Calculations on F₄Fr₂Pb (No. 139) with DFT-r2SCAN yield an electron effective mass in the ab plane of 0.54 m0 and a me*[001] of 1.7 m0. With DFT-r2SCAN, we obtain for β-B₂BaO₄ an electron effective mass in the ab plane of 0.64 m0 and a me*[001] of 0.38 m0.